crystal & space group & method & remark & magnetization M [μB/atom] & expt. \\
\hline
In$_3$SbSe$_2$ & I4/mmm & r2SCAN+rVV10 & - & 0.00 & - \\
CoAuTe$_4$ & P2/m & DFT-r2SCAN & the magnetic order is undecided & 0.01 & - \\
Ni$_{47}$Cu$_{16}$Sn & I4/mmm & DFT-r2SCAN & - & 0.40 & - \\
Al$_{31}$WO$_{48}$ & R3 & DFT-r2SCAN & the magnetic order is undecided & 0.04 & - \\
Dy2Cu2Sn & P4/mbm & DFT-r2SCAN & 4f moments left out & 0.00 & - \\
FeSi & Pm$\bar{3}$m & DFT-r2SCAN & - & 0.00 & FeSi (phase not stated): saturation moment per atom = 0.1 μB (5 K, disordered alloy, per Fe atom, magnetisation measurements) \\
Sr$_{16}$GaRh$_7$Ta$_8$O$_{48}$ & I4/m & r2SCANh & - & 0.00 & - \\
Ti$_3$MnCo$_4$ & R$\bar{3}$m & DFT-r2SCAN & - & 0.86 & - \\
Ba12MnRu3O28 & P1 & DFT-r2SCAN & the magnetic order is undecided & 0.07 & - \\
Hg7Cd4 & P-6m2 & r2SCAN+rVV10 & - & 0.00 & - \\
rhombohedral BaTiO$_3$ & - & DFT-HSE06 & - & 0.00 & - \\
CoNb$_4$Se$_8$ & P6$_3$/mmc & DFT-r2SCAN & - & 0.00 & - \\